Sc3CrO6 (R-3), (21-34) surface by r2SCAN+U => surface energy 1.52 J/m2
monoclinic TiV5C6 (C2/m, No. 12), (131) face by DFT-r2SCAN => work function 4.11 eV
L12 Pt3Ga by DFT-r2SCAN => net moment 0.00 μB/atom
1T-Sc2CCl2 by the RPA on parting layers (on PBEsol's orbitals, with r2SCAN+rVV10's spacing and relaxation) => exfoliation energy by the RPA 11.8 meV/Å²
OsIr7Be4Ga4 (I4mm), no spin by DFT-r2SCAN => density 15.44 g/cm³, cohesive energy 5.73 eV/atom, states at Fermi level 0.309 per eV per atom
GdZnGe (P63/mmc) by DFT-r2SCAN => density 7.94 g/cm³, energy above competing phases -68 meV/atom, cohesive energy 3.87 eV/atom, states at Fermi level 0.18 per eV per atom
triclinic Sr32HfV7N32 (P1, No. 1) by HSEsol => computed band gap 0.66 eV
Ba3(BO3)As (P63/mmc) by DFT-HSE06 => computed least direct gap 2.47 eV, computed band gap with spin-orbit coupling 2.29 eV
orthorhombic La2IrCu3 (Pmmn, No. 59) by DFT-r2SCAN => mean energy of a set of vacancies 1.28 eV
monoclinic LiTlMgSe3 (Cm, No. 8) by r2SCAN+rVV10 => binding energy of a hydrogen-like donor 34.3 meV, orbital radius of a hydrogen-like donor 21.0 Å, static permittivity that screens a point charge 10.1
LaFeIrSi2 (I-4m2) by DFT-r2SCAN => density 8.53 g/cm³, energy above competing phases 31 meV/atom, cohesive energy 5.81 eV/atom, states at Fermi level 0.59 per eV per atom
LiTiCoGe (F-43m) by DFT-r2SCAN => energy of formation -0.51 eV/atom